First-principles data

With RPBE, we obtain for oxygen vacancy (V_O) in the vicinity of the SiO2/Si(001) interface (0.0 Å into the Si from interface 1, total charge 0, reaction: among the atoms of Si-Si + HCl, a step that breaks Si-Si and Cl-H and forms Si-H, Si-H and Si-Cl) (remark: one path at one site in one model; a more direct path may be much lower; not checked against measurements) an ETS − EIS of 1.16 eV and a reverse barrier of 0.60 eV.
With HISS, we obtain for O vacancy near the amorphous HfO2/amorphous SiO2 interface (0.6 Å into the amorphous HfO2 from interface 2, total charge 0, reaction: the O vacancy + H2 → 2 H on its cations) (remark: one path at one site in one model; not checked against measurements) an ETS − EIS of 0.54 eV, a reverse barrier of 2.42 eV and a reaction energy of -1.88 eV.
Calculations on a Si dangling bond (backed by three Si, a centre of the Pb family) near the interface of HfO2/SiO2 on Si(110) (0.8 Å into the Si from interface 4, the lower (110) face of Si against SiO2, total charge 0, reaction: Si• + H2 → Si-H + H) with HSE (remark: one path at one site in one model; the released atom ends up bonded, not free; this method missed its lab check) yield an ETS − EIS of 0.61 eV, a reverse barrier of 0.65 eV and a reaction energy of -0.04 eV.
Calculations on a regular Si-O bond near the interface of nitrided SiO2 on Si0.75Ge0.25(110) strained to Si (0.0 Å into the amorphous SiO2 from interface 1, total charge 0, reaction: among the atoms of Si-O + H2, a step that breaks H-H and forms Si-H and O-H) with HSE (remark: one path at one site in one model; a more direct path may be much lower; not checked against measurements) yield an ETS − EIS of 1.75 eV and a reverse barrier of 0.60 eV.